First-principles data

[DFT-HSE06] intermetallic W₃Pt₂Ni (P4/mmm): mean atomic volume = 14.4 Å³ per atom
[MACE-MPA-0 (machine-learned potential)] barium cobalt silver nitride (Ba₂CoAgN) (P4/mmm): C44 = 10.57 GPa, isotropic Poisson ratio (VRH) = 0.321, polycrystalline P-wave velocity = 3.279 km s⁻¹, isotropic aggregate VS = 1.685 km s⁻¹, ΘD (elastic) = 192.4 K
[MACE-MPA-0 (machine-learned potential)] titanium platinum ruthenium silicide (TiPtRu₂Si₄) (Pm) (remark: without LO-TO splitting): highest Γ-point phonon frequency = 361 1/cm
[SevenNet-0 (machine-learned potential)] rubidium gold hydride (Rb₄AuH₃) (Fmmm): minimum optical phonon frequency ω_min at the Γ point (imaginary modes negative) = 20.72 1/cm
[MACE-MPA-0 (machine-learned potential)] HfTi₃CN₂ (P1), uniaxially strained by -2.4% along [100]: E(ε) − E(0) = 5.769 meV per atom, uniaxial stress (+ tensile, − compressive) = -6.611 GPa
[DFT (LDA)] intermetallic YMn₂Ga₂ (I4/mmm) (remark: not the ground state): magnetic moment per atom = 0.77 μB/atom
[SCAN+rVV10] Ge₂S₃Te, 2D form: near-Fermi-level density of states (DOS, window half-width ≈ 0.2 eV) = 0.216 states/eV per atom
[SOGGA11-X] Ca2PbCl6 (P-31m), +1.5% biaxial strain in the (0001) plane: calculated minimum direct band gap = 6.600 eV
[SevenNet-0 (machine-learned potential)] potassium magnesium hydride (K₂MgH₄) (I4/mmm): E_f = -0.30 eV atom⁻¹
[DFT-PBEsol] Cs2MgMnAg2S4 (C222): electron effective mass m* = 0.75 m₀
[PBEsol+DMFT] chromium rhodium fluoride (CrRhF₆) (P3̄1c), at the lattice parameters of CuRhF₆: maximum dynamically screened moment of a d shell in the paramagnetic state = 2.940 μB, maximum instantaneous local moment of a d shell = 3.027 μB
[RPA@PBEsol] intermetallic MgMnRh₂ (Fm3̄m) (remark: not the ground state; doubtful: it includes the strain energy of another functional's geometry): E_f = -0.37 eV atom⁻¹
[DFT-PBEsol] intermetallic Co₃Sn₂ (P4/mmm) (remark: doubtful): magnetic moment per atom = 0.52 μB/atom
[PBEsol+DMFT] Mg₄MnSe₄Te (I4̄): calculated E_gap = 3.06 eV
[PET-OMat-S (machine-learned potential)] SrAu2Se2 (C2/c) (remark: doubtful): mean atomic volume = 26.8 Å³ per atom
[DFT-HSE06] indium tantalum vanadium oxide (In₆TaVO₈) (Pmm2): calculated E_gap = 1.90 eV
[r2SCAN+rVV10] ZrSiTe₄ (Cmc2₁), under 1.5 GPa: mean atomic volume = 28.1 Å³ per atom
[DFT-HSE06] hafnium zirconium iron arsenide (Hf₄Zr₂FeAs₂) (Amm2): near-Fermi-level density of states (DOS, window half-width ≈ 0.2 eV) = 0.504 states/eV per atom
[SevenNet-0 (machine-learned potential)] ZrW2NbC4 (C2/m): compression modulus = 311 GPa
[TASK] intermetallic TiPdPb (F4̄3m): calculated E_gap = 0.50 eV
[HSE06+D3(BJ)] C₈H₇IO₂Ru (P1̄) (remark: doubtful): hole eff. mass (directional harmonic avg.) = 8.752 m₀
[GW (G0W0 from r2SCAN)] Sc₃AsS₃ (Cm): calculated E_gap = 3.03 eV
[r2SCAN+D3(BJ)] chlorine azide (N₃Cl) (Cmc2₁), under 4 GPa: electron effective mass m* = 1.13 m₀
[DFT-r2SCAN] intermetallic HfPd (P4/nmm), biaxial ε∥ = +1.5%, (110) plane: lattice constant a = 3.410 Å, c-axis lattice parameter = 6.372 Å, density = 12.77 g cm⁻³, average nearest-neighbor distance ⟨dNN⟩ = 2.734 Å, min. Hf–1NN distance = 2.734 Å, distance from hafnium to the furthest atom in its first coordination sphere = 3.410 Å
[DFT-PBEsol] tantalum silver oxide (Ta₂AgO₆) (P1̄) (remark: doubtful: a missing or small moment may come from starting with too little spin, or none): calculated E_gap = 0.00 eV
[DFT-HSE06] intermetallic Au₂GaSn₂ (Cmc2₁), uniaxially strained by +2.4% along [010]: calculated E_gap = 0.00 eV
[DFT-r2SCAN] zirconium iridium silicide (ZrIrSi) (Pnma): near-Fermi-level density of states (DOS, window half-width ≈ 0.4 eV) = 0.501 states/eV per atom, arithmetic mean of the Voigt and Reuss shear moduli = 120.0 GPa, Young's modulus E in the Hill approximation = 303.6 GPa, isotropic Poisson ratio (VRH) = 0.265, polycrystalline P-wave velocity = 5.906 km s⁻¹, isotropic aggregate VS = 3.341 km s⁻¹
[vdW-DF2] intermetallic Sc₂Ir (I4/mcm): calculated E_gap = 0.00 eV
[DFT-HSE06] La3Ni2S6 (I4/mmm), -2.4% biaxial strain in the (001) plane: E(ε) − E(0) = 15.99 meV per atom, avg. in-plane stress (+ = tension) = -5.012 GPa
[HSE06+D3] α-bismuth(III) selenide, uniaxially strained by +1% along [112̄0]: calculated E_gap = 0.90 eV; vs lab value: unstrained Bi2Se3 (tetradymite, R-3m): band gap = 0.27 eV (298 K)
[optPBE-vdW] nickel platinum silicide (Ni₃Pt₅Si₄) (I4̄2m), I4̄2m ordered phase, 42% dissimilar pairs: mean atomic volume = 14.8 Å³ per atom
[HSE06+D3] C4H5BrN2O (P-1): calculated minimum direct band gap = 5.236 eV